Ti2BrCl3I2 (Pm); r2SCAN+D3(BJ) (remark: doubtful: it includes the strain energy of another functional's geometry); enthalpy of mixing ΔH_mix from the Cmcm end members TiBr2I and TiCl2I -6.828 meV per atom
monoclinic Ti2Br3ClI2 (Pm, no. 6); LDA (remark: doubtful: it includes the strain energy of another functional's geometry); enthalpy of mixing ΔH_mix from the Cmcm end members TiBr2I and TiCl2I 2.642 meV per atom